Simulation summary

Calculations on trigonal Nd2O2(CN2) (neodymium dioxymonocyanamide) in P-3m1 (at 300 K) with DFT-r2SCAN yield a cubic anharmonicity of the forces at classical thermal amplitudes as a percentage of the harmonic term of 16, a percentage of the inverse lifetime of heat-carrying phonons due to four-phonon collisions of 16 and a percentage contribution of tunneling to thermal conductivity of 4. With r2SCAN+rVV10, we obtain for tetragonal AgIn3Sb2Te2 in P-4m2 (at 600 K) a cubic anharmonicity of the forces at classical thermal amplitudes as a percentage of the harmonic term of 30, a percentage of the inverse lifetime of heat-carrying phonons due to four-phonon collisions of 44 and a percentage contribution of tunneling to thermal conductivity of 11. Calculations on pyrite-type lead dioxide in Pa-3 (at 300 K) with DFT-r2SCAN yield a cubic anharmonicity of the forces at classical thermal amplitudes as a percentage of the harmonic term of 17, a percentage of the inverse lifetime of heat-carrying phonons due to four-phonon collisions of 16 and a percentage contribution of tunneling to thermal conductivity of 8. Calculations on rhombohedral Cu3TaTeS3 in R3m (at 600 K) with DFT-r2SCAN yield a cubic anharmonicity of the forces at classical thermal amplitudes as a percentage of the harmonic term of 27, a percentage of the inverse lifetime of heat-carrying phonons due to four-phonon collisions of 17 and a percentage contribution of tunneling to thermal conductivity of 4. Calculations on rhombohedral Zn2FeRh3O8 in R-3m (at 600 K) with r2SCAN+U yield a cubic anharmonicity of the forces at classical thermal amplitudes as a percentage of the harmonic term of 21, a percentage of the inverse lifetime of heat-carrying phonons due to four-phonon collisions of 10 and a percentage contribution of tunneling to thermal conductivity of 3. With DFT-r2SCAN, we obtain for monoclinic Y2ScAlO6 in P21/c (at 600 K) a cubic anharmonicity of the forces at classical thermal amplitudes as a percentage of the harmonic term of 18, a percentage of the inverse lifetime of heat-carrying phonons due to four-phonon collisions of 10 and a percentage contribution of tunneling to thermal conductivity of 22. Calculations on orthorhombic WO3 (tungsten trioxide) in P212121 (at 600 K) with DFT-r2SCAN yield a cubic anharmonicity of the forces at classical thermal amplitudes as a percentage of the harmonic term of 18, a percentage of the inverse lifetime of heat-carrying phonons due to four-phonon collisions of 11 and a percentage contribution of tunneling to thermal conductivity of 18. Calculations on alpha-AgCuPO4 (at 300 K) with DFT-r2SCAN yield a cubic anharmonicity of the forces at classical thermal amplitudes as a percentage of the harmonic term of 15, a percentage of the inverse lifetime of heat-carrying phonons due to four-phonon collisions of 18 and a percentage contribution of tunneling to thermal conductivity of 41.